{"compound": "AgSnBi", "space_group": "I4mm", "method": "r2SCAN+D3(BJ)-ATM", "DOS within ~0.2 eV of EF [states/eV per atom]": 0.437}